ordered KBr₀.₅Cl₂.₅ in P-1, No. 2 / r2SCAN+rVV10 / magnetization M 0.00 μB per atom
Cd₂ZnBr₆ in Cm, No. 8 / r2SCAN+rVV10 / magnetization M 0.00 μB per atom
SeS₂ in P-3m1, No. 164 / rev-vdW-DF2 / magnetization M 0.00 μB per atom
K₆ZrTi₂O₉ in Cm, No. 8 / DFT-r2SCAN / magnetization M 0.00 μB per atom
BaSrCdSb₂ in Cmc2₁, No. 36 / DFT-HSE06 / magnetization M 0.00 μB per atom
CsY₃Zn₄Te₂ in P-6m2, No. 187 / DFT-r2SCAN / magnetization M 0.00 μB per atom
Sn₂NbS₂ in R3m, No. 160 / DFT (LDA) / magnetization M 0.00 μB per atom
β-VO(PO4) in Pnma / r2SCAN+rVV10 / magnetization M 0.00 μB per atom
ZnThN₂ in Cmc2₁, No. 36 / r2SCAN+rVV10 / magnetization M 0.00 μB per atom
BaCdTi2O6 in R3 / r2SCANh / magnetization M 0.00 μB per atom
AgPd₂Te₃Se₃ in R3, No. 146 / DFT (LDA) / magnetization M 0.00 μB per atom
ordered CsBr₁.₅Cl₁.₅ in P2₁/m, No. 11 / r2SCAN+rVV10 / magnetization M 0.00 μB per atom
Sc₂TiN₃ in Immm, No. 71 / DFT-r2SCAN / magnetization M 0.00 μB per atom
NiTe2 in Pa-3 / DFT-PBEsol / magnetization M 0.00 μB per atom
Sc₆ReTe₂ in P-62m, No. 189 / DFT-r2SCAN / magnetization M 0.00 μB per atom
PbBi₂Nb₂S₄ in R-3m, No. 166 / r2SCAN+rVV10 / magnetization M 0.00 μB per atom
Na₂Ca₂I₃Br₃ in R3, No. 146 / DFT-r2SCAN / magnetization M 0.00 μB per atom
KInO2 in R-3m / optB86b-vdW / magnetization M 0.00 μB per atom
Y₂Ru₂Ge in Immm, No. 71 / DFT-r2SCAN / magnetization M 0.00 μB per atom
CdSiO₃ in R-3, No. 148 / DFT-HSE06 / magnetization M 0.00 μB per atom
Ca₃NS in P3m1, No. 156 / DFT-r2SCAN / magnetization M 0.00 μB per atom
CuNH₂ in P2₁/m, No. 11 / r2SCAN+rVV10 / magnetization M 0.00 μB per atom
NbO₂F in P2₁, No. 4 / r2SCAN+rVV10 / magnetization M 0.00 μB per atom
Sr2ScSbO6 in P21/c / DFT-r2SCAN / magnetization M 0.00 μB per atom
BaO in F-43m, No. 216 / DFT-HSE06 / magnetization M 0.00 μB per atom
YSbBr₆ in C2, No. 5 / HSE06+D3 / magnetization M 0.00 μB per atom
YRu3Si2 in P6/mmm / DFT-PBEsol / magnetization M 0.00 μB per atom
Cu₂HgSe₂ in P-4m2, No. 115 / r2SCAN+rVV10 / magnetization M 0.00 μB per atom
Y₃MgN in Imma, No. 74 / r2SCAN+rVV10 / magnetization M 0.00 μB per atom
NdAuAs2 in I-4m2 / r2SCAN+rVV10 (remark: 4f moments left out) / magnetization M 0.00 μB per atom
Al₄SnS₄ in Pa-3, No. 205 / DFT-r2SCAN / magnetization M 0.00 μB per atom
Li₃GaSiO₅ in Pna2₁, No. 33 / DFT-r2SCAN / magnetization M 0.00 μB per atom